Simulation summary

Mg on Ga's site next to interstitial Li in zinc-blende GaAs (F-43m) (charge 0, atom: Mg with 4 As at 2.52 to 2.60 Å and 1 Li at 2.89 Å, part of the defect) was studied in r2SCAN ΔSCF (remark: such values missed their lab check, which had only other elements; one k-point can split like atoms by about 0.3 eV; the frozen core may make Mg's shifts 10 to 20% too large), where its Mg 2p core-level shift with respect to Mg_Ga in the -1 charge state equals 0.36 eV, its initial-state contribution to the Mg 2p core-level shift relative to substitutional Mg on the Ga site in charge state -1 equals 0.37 eV and its final-state relaxation contribution to the Mg 2p BE shift (reference: Mg on the Ga sublattice at charge -1) equals -0.01 eV. Within HSE06 ΔSCF on r2SCAN geometries, Mg on Ga's site next to Si on Ga's site in wurtzite GaN (P63mc) (charge 0, atom: Mg with 4 N at 2.02 to 2.09 Å, part of the defect) (remark: such values missed their lab check, which had only other elements; the frozen core may make Mg's shifts 10 to 20% too large) is found to have a Mg 2p core-level shift with respect to Mg_Ga in the -1 charge state of 0.60 eV. Within PBEsol ΔSCF on r2SCAN geometries, gallium-site magnesium next to a phosphorus vacancy in zinc-blende GaP (F-43m, no. 216) (charge 0, atom: Mg with 3 P at 2.49 to 2.51 Å, part of the defect) (remark: such values missed their lab check, which had only other elements; one k-point can split like atoms by about 0.3 eV; the frozen core may make Mg's shifts 10 to 20% too large) is found to have a Mg 2p core-level shift with respect to Mg_Ga in the -1 charge state of 1.09 eV. Within PBEsol ΔSCF on r2SCAN geometries, Mg on Al's site next to a vacancy of O in rhombohedral LaAlO3 (R-3c) (charge -1, atom: Mg with 5 O at 1.98 to 2.01 Å, part of the defect) (remark: such values missed their lab check, which had only other elements; the frozen core may make Mg's shifts 10 to 20% too large) is found to have a Mg 2p core-level shift with respect to Mg_Al in the -1 charge state of -0.06 eV.